{"formula": "Ga₂SeS", "sg": "No. 160", "xc": "r2SCAN+rVV10", "remark": "doubtful: it includes the strain energy of another functional's geometry", "E_f [eV atom⁻¹]": -0.41}
{"formula": "In2GaAlSb4", "sg": "Pmm2", "xc": "r2SCAN", "E_f [eV atom⁻¹]": -0.23}